Calculated properties

B2GP-PLYP-D3(BJ)//ωB97X-D3(BJ) run on GaF3⁻ formation through loss of neutral CO in DEA to gaseous GaF3(CO) (remark: not checked against measurements) finished: thermochemical threshold energy at 0 K = -1.28 eV
PBE0-D3(BJ)//ωB97X-D3(BJ) run on gas-phase dissociative electron attachment e⁻ + HMe-amd → CH3NC(CH3)NH + CH3⁻, parent molecule: N,N'-dimethylacetamidine (remark: not checked against measurements) finished: thermochemical threshold energy at 0 K = 3.35 eV